{"compound": "Sn3Ge5Se5Te3", "space_group": "No. 6", "system": "neutral Sn vacancy (VSn) (next to 2 Se and 1 Te), 32-atom cell", "method": "rVV10", "mean outward NN displacement Δr around the defect [angstrom]": 0.148, "largest displacement magnitude among host-lattice atoms [angstrom]": 0.396}
{"compound": "Pb2ZrTiO6", "space_group": "No. 8", "system": "Y dopant on a Zr site (YZr), 1 in 4", "method": "HSE06", "remark": "doubtful: it includes the strain energy of another functional's geometry", "energy of substitution [eV]": 3.2}
{"compound": "Pt2Cu5", "space_group": "No. 15", "method": "PBEsol", "average volume per atom [Å3/atom]": 13}
{"compound": "Pt4Se3SO16", "space_group": "No. 44", "method": "r²SCAN+D3(BJ)", "average volume per atom [Å3/atom]": 12}